Formula	Symmetry	System	Method	Volume [Å³ per atom]
monoclinic ScGaAl2N4	Cm	-	SevenNet-l3i5+D3(BJ) (machine-learned potential)	11.6
zinc-blende beryllium selenide	-	(111)-plane biaxial strain: +2.4%	AM05	17.6